Computed values

We ran DFT (r2SCAN) on Re9Al8Si10 [P4/nmm] and found that its bulk modulus is 227 GPa.
When Ca4LaAsSe4 [I4/m] is calculated with r2SCAN+rVV10, the bulk modulus is 56 GPa.
We ran DFT (r2SCAN) on Ba2ScIrO3 [Cmcm] and found that its bulk modulus is 87 GPa.
When Ti8VB18 [P6/mmm] is calculated with DFT (r2SCAN), the bulk modulus is 264 GPa.